At the r2SCAN level, SnInPt₄Ba₂ (P-3m1, trigonal) shows a perceptual lightness L* of 75, an a* coordinate in CIELAB color space of 1, a b* value of 11 and a chroma C* of 11.
According to r2SCAN, K3NaSe2 (Ibam) has an E_g (r2SCAN, no SOC) of 2.60 eV.
At the r2SCAN level, Ga₅Ir₄Ni (P4/mmm, tetragonal) shows a bandwidth of hyperbolic dispersion of 0.00 eV and a ⟨ε_2^inter⟩ (800–2500 nm) of 33.
According to r2SCAN+U, CoCa₂SbO₆ (P2₁/c, monoclinic) has an energy above the convex hull of 39 meV per atom, a crystallographic density D_x of 5.12 g/cm³ and a SOC-corrected formation energy of -2.294 eV atom⁻¹.